DFT results

When a Na interstitial in orthorhombic zirconium disilicide in Cmcm, no. 63 is calculated with optB86b-vdW on r2SCAN geometries (remark: not checked against measurements; it pushes an atom of Si off its site), the heat of solution of Na from bulk sodium is 4.38 eV.
We ran DD-PBE0 on r2SCAN geometries on amorphous TiSi₂O₆ with one added Ru atom (q = +3 e, Fermi level in mid-gap, arithmetic mean over the global-minimum sites of the cells) (remark: not checked against measurements; a learned potential made the glass) and found that its formation energy with μ_Ru set to the energy of an isolated Ru atom is -2.85 eV.
We ran DD-PBE0 on r2SCAN geometries on amorphous AlN with one added Ir atom (q = +3 e, Fermi level in mid-gap, arithmetic mean over the global-minimum sites of the cells) (remark: not checked against measurements; a learned potential made the glass; charge or spin leaves the guest in some cells) and found that its formation energy with μ_Ir set to the energy of an isolated Ir atom is -1.70 eV.
We ran r²SCAN on a substitutional Ta impurity at the Hf site in hexagonal hafnium diboride in P6/mmm, no. 191 (remark: not checked against measurements; may not be converged with the cell's size) and found that its dissolution energy of Ta with elemental bulk Ta and Hf as reference states is 1.02 eV.
We ran optB86b-vdW on r2SCAN geometries on a substitutional Hf impurity in cubic niobium in Im3̄m, no. 229 (remark: not checked against measurements) and found that its heat of solution of Hf from bulk hafnium is 0.23 eV.
We ran PBEsol on r2SCAN geometries on a substitutional Os impurity at the B site in hexagonal titanium diboride in P6/mmm, no. 191 (chemical potentials bounded by the elemental phases or spontaneous vacancy formation, competing compounds not considered) (remark: not checked against measurements; may not be converged with the cell's size) and found that its defect formation energy of dissolved Os, Ti-rich chemical potentials, bulk Os reference is 6.77 eV and its defect formation energy of dissolved Os, B-rich chemical potentials, bulk Os reference is 8.46 eV.
When a substitutional Re impurity at the vanadium site in hexagonal vanadium aluminum carbide in P6₃/mmc, no. 194 is calculated with RPBE on r2SCAN geometries (remark: not checked against measurements), the dissolution energy of Re with elemental bulk Re and V as reference states is 0.92 eV.
When amorphous Ni₅₀Zr₅₀ with one added Ta atom (initially placed in the largest voids and relaxed, averaged over sites) is calculated with RPBE on r2SCAN geometries (remark: not checked against measurements; a learned potential made the glass), the insertion energy relative to bulk Ta is 0.66 eV and the solution energy at the easiest hop's saddle against bulk Ta is 1.88 eV.
We ran PBEsol on r2SCAN geometries on an added Be atom in a-SiN:H (H content 20 at.%) (q = +1 e, Fermi level in mid-gap, arithmetic mean over the global-minimum sites of the cells) (remark: not checked against measurements; the glass is a bond-switching model; an electronic state is unsure; the glass settled further in some cells; the guest binds to a flaw of the glass in some cells) and found that its insertion energy relative to bulk Be is 0.27 eV and its formation energy with μ_Be set to the energy of an isolated Be atom is -3.71 eV.
When a substitutional Li impurity at the Al site in hexagonal Ti₂AlN in P6₃/mmc, no. 194 is calculated with RPBE on r2SCAN geometries (remark: not checked against measurements), the dissolution energy of Li with elemental bulk Li and Al as reference states is 1.45 eV.
When Pd on Al's site in NbAl3 in I4/mmm (the lowest of the inequivalent sites) is calculated with PBEsol on r2SCAN geometries (remark: not checked against measurements), the dissolution energy of Pd with elemental bulk Pd and Al as reference states is -0.27 eV.
We ran r2SCAN on r2SCAN+rVV10 geometries on one Xe atom in a-Si:H (10% H, H₁₂Si₁₀₈ cell) (lowest-energy interstitial site of one cell, centre 2.13 Å from the nearest pristine host atom, shortest contact with the host Xe···H 2.62 Å) (remark: not checked against measurements; a learned potential made the glass) and found that its energy of solution from the gas phase (negative if energetically favourable) is 1.01 eV.